First-principles data

compound	space group	system	theory	remark	surface energy [J/m2]	expt.
LiPN2	I-42d	(110) surface, 4.8 Å film	PET-OMat-S+D3(BJ) (machine-learned potential)	-	2.34	-
anti-ThCr2Si2-type La₂BiO₂	-	(100) surface, thickness t = 8.2 Å	SevenNet-l3i5 (machine-learned potential)	-	0.71	-
theta-Al₂O₃	-	(100) surface, thickness t = 11.6 Å	DFT (PBE)	-	0.60	Al2O3 (phase not stated): mean surface energy = 0.9 J/m²
Au₂AgSn	Cmcm	(010) surface, thickness t = 10.2 Å	LDA (VWN)	doubtful: it includes the strain energy of another functional's geometry	0.70	-
Ga₂PSb	Pmn2₁	(110) surface, thickness t = 10.7 Å	DFT (LDA)	doubtful: it includes the strain energy of another functional's geometry	0.59	-
cubic Li₂S	-	(110) surface, thickness t = 10.1 Å	DFT (PBE)	-	0.51	-
CsNaAu₂	P4/mmm	(110) surface, thickness t = 8.3 Å	DFT (PBEsol)	doubtful: it includes the strain energy of another functional's geometry	0.34	-
NbNi₂Al	Fm3̄m	(110) surface, thickness t = 8.4 Å	DFT (PBEsol)	-	2.18	-
MgSiO₃ ilmenite	-	(101̄1) surface, thickness t = 3.9 Å	DFT (LDA)	-	1.86	-
layered hexagonal AlN	P63/mmc	(10-10) surface, 14.3 Å film	WC	doubtful: it includes the strain energy of another functional's geometry	2.03	-
TiTaRu₂	P4/mmm	(110) surface, thickness t = 4.4 Å	DFT (PBE)	-	2.18	-
WMo₄	Fmmm	(010) surface, thickness t = 4.4 Å	EAM (force field)	-	2.24	-
WC-type NbN	P6̄m2	(112̄0) surface, thickness t = 8.9 Å	DFT (PBE)	-	2.86	-
Pd	Fm-3m	(001) surface, 5.8 Å film	DFT (PBEsol)	-	1.94	Pd (fcc, Fm-3m): mean surface energy = 2.1 J/m²
rock salt PbSe	Fm3̄m	(001) surface, thickness t = 12.2 Å	DFT (PBE)	doubtful: it includes the strain energy of another functional's geometry	0.16	-
GaAl₂P₂As	Imm2	(010) surface, thickness t = 3.9 Å	DFT (PBEsol)	-	0.73	-